Simulation summary

| Formula | Space group | System | Theory | Remark | ⁶⁹Ga isotropic hyperfine coupling [MHz] | Axial hyperfine coupling constant b of ⁶⁹Ga (with A∥ = a + 2b) [MHz] |
|---|---|---|---|---|---|---|
| wurtzite GaN | P63mc | F on N's site next to Fe on Ga's site, charge +2, spin 5/2, about Cs symmetry, nucleus: Ga with 4 N at 1.93 to 1.96 Å, 3.2 Å from the atom with the most spin, mean of 2 alike, the higher in isotropic coupling's size of 2 such | PBEsol on HSE06 geometries | the isotropic part lacks core polarization | 11.3 | 1.64 |